First-principles data

1. sinoite (disilicon dinitride oxide), interstitial Zn atom: r²SCAN dNN(Zn–O) at q = 0 2.53 angstrom, dNN(Zn–O) at q = -2 2.49 angstrom
2. ceria (cerium(IV) oxide) (#225), interstitial Zn atom: DD-RSH-CAM dNN(Zn–O) at q = +2 2.02 angstrom, dNN(Zn–O) at q = +1 2.02 angstrom
3. ordered Hf0.5Zr0.5O2 (#2), interstitial Zn atom, alloy with an ordered atomic arrangement: r²SCAN dNN(Zn–O) at q = 0 1.92 angstrom